DFT results

| crystal | symmetry | theory | remark | Al4Ti3O12–Al4Zr3O12 mixing energy (R-3 endmembers as reference) [meV/atom] |
|---|---|---|---|---|
| Al4ZrTi2O12 | R-3 | AM05 | doubtful: it includes the strain energy of another functional's geometry | -26.37 |